[PBEsol] Sr,Ta-codoped polar orthorhombic HfO2 (Pca2₁) with 3.12% Sr and 6.25% Ta on the cation sites, no applied stress, random alloy modelled by one Hf29Ta2SrO64 SQS, single-domain, axis convention: 1 the longest axis, 3 parallel to P on the fluorite-referenced branch (remark: not checked against measurements): piezoelectric constant d33 = -2.0 pm/V, piezoelectric constant d31 = -3.1 pm/V, piezoelectric constant d32 = -1.8 pm/V, piezoelectric constant d15 = -2.3 pm/V, piezoelectric constant d24 = 8.3 pm/V, piezoelectric constant d33,f of a clamped film (along c) = -3.59 pm/V
[r2SCAN] polar Pca2₁ phase of ZrO2 with 6.25 cat.% Ga and compensating vacancies on 1.56% of O sites, film orientation (111), biaxial strain +2%, one Zr30Ga2O63 SQS, switching path: uniform, via Pbcm, oxygen through the cation planes (remark: the same calculation in r2SCAN+rVV10 missed its lab check; real films switch at far lower fields): intrinsic coercive field from the path's steepest slope (forward) = 14.0 MV/cm, intrinsic coercive field from the path's steepest slope (backward) = 14.4 MV/cm
[PBEsol on rescaled r2SCAN geometries] tetragonal NbAs [I4_1md, tetragonal], self-supporting film (orientation (001), thickness 2.95 nm), asymmetric slab of 20 atomic layers, ordered N adlayer (8.3 atoms/nm²) on the Nb-terminated top surface (remark: this method missed its lab check on elements' work functions): work function (mean of the top and bottom faces) = 5.86 eV
[transition-state theory on HSE06-D3(BJ)//r2SCAN+rVV10] adatom-reconstructed clean Si(111)-2×2, reaction Si2Cl6(g) → Si2Cl5* + Cl* (dissociative adsorption; Si2Cl5 goes to the Si rest atom and Cl to the Si adatom) at an adatom and the nearest rest atom (bare Si and bare Si), 1.54 nm² slab cell (remark: r2SCAN+rVV10 missed its lab check on barriers): log10 of the rate constant of crossing the barrier in s⁻¹ (from the adsorbed state, 800 °C) = 11.4, log10 of the rate constant of crossing the barrier in s⁻¹ (from the adsorbed state, 1000 °C) = 11.4